{"compound": "clean NiSi(010) surface (indexed in Pnma with b as the shortest axis)", "system": "surface Ni atom (bonded to 5 Si, and to Hf of the adsorbate; 0.2 Å below the adsorbate-free surface's top heavy atom) beside intact adsorbed HfCl4, coverage 0.89 × 10¹⁴ cm⁻²", "method": "r2SCAN+rVV10", "remark": "the thin slab distorts; the surface is metastable, as it has a lower form", "shortest bond length Ni-Si [Å]": 2.29, "longest bond length Ni-Si [Å]": 2.56, "bond length Ni-Hf (to the adsorbate) [Å]": 2.43}